First-principles data

r2SCAN gives Ta₂Ca₂O₆F (Fd-3m) a site magnetic moment (max.) of 0.17 μ_B, a magnetization of 0.08 T, a modulus of the electron spin polarization P(EF) of 83 % and a FM stabilisation energy against the most favourable competing order of 19 meV per magnetic atom.

r2SCAN predicts that Ir₃RuEr₂ (P6₃/mmc) has a G-modulus of 80 GPa and a Young's modulus E of 212 GPa.

r2SCAN gives InCaO₂Cl (C2/m) a G-modulus of 22 GPa and a Young's modulus E of 58 GPa.

rev-vdW-DF2 gives GaAsS3 (Cmc21) an average volume per atom of 21.8 Å3/atom.

r2SCAN predicts that the (001) facet of Sn₄Sm₃Pr₂ (P2₁/c) has a surface formation energy of 0.98 J m⁻².

r2SCAN+U predicts that CuPtF6 (P-1) has an incompressibility of 46 GPa.

r2SCAN predicts that Hf₃Sc₅N₈ (R-3m) has an enthalpy of formation of -2.15 eV/atom.

r2SCAN, harmonic predicts that Hf₂Ba₃O₇ (I4/mmm) has a min ω_opt(Γ) (r2SCAN, < 0 if imaginary) of 64 cm-1, a highest zone-centre mode frequency from r²SCAN, neglecting LO–TO splitting of 673 cm-1, a lowest wavenumber of the cell-doubling phonons calculated with r2SCAN (negative if imaginary) of 33 cm-1, a largest imaginary phonon frequency (r2SCAN, given as negative, 0 if none) of 0 cm-1, a max. phonon freq. (r2SCAN) of 798 cm-1 and an average phonon frequency (r2SCAN) of 264 cm-1.